Simulation summary

| Crystal | Space group | Theory | Result |
|---|---|---|---|
| monoclinic Ti2CrCoAs2 | P21/m | optB88-vdW | formation energy -0.65 eV/atom |
| tetragonal CuHgO2 | P41212 | r²SCAN+U | largest atomic moment 0.62 μB; magnetisation 0.00 T; lead of parallel spins over the best other order -114.3 meV per magnetic atom |
| tetragonal ZnSiN2 | I-42d | the RPA on formation and cohesion (on r²SCAN's orbitals) | formation energy by the RPA -0.92 eV per atom; cohesive energy by the RPA 4.70 eV per atom |
| triclinic CuNi2CrO6 | P-1 | r²SCAN+U | density 5.18 g/cm³; energy above competing phases 37 meV/atom |
| orthorhombic V4Pd3Cu | C222 | r²SCAN | density 8.70 g/cm³; energy above competing phases 100 meV/atom; cohesive energy 4.47 eV/atom; states at Fermi level 0.51 per eV per atom |
| monoclinic Cu2NiWS5 | P21/m | r²SCAN+rVV10 | computed band gap 0.00 eV |
| rhombohedral Ba5TeS4 | R-3m | HSE06 | computed least direct gap 2.56 eV |
| rhombohedral CaBe4CN2 | R-3m | r²SCAN | computed band gap 1.24 eV |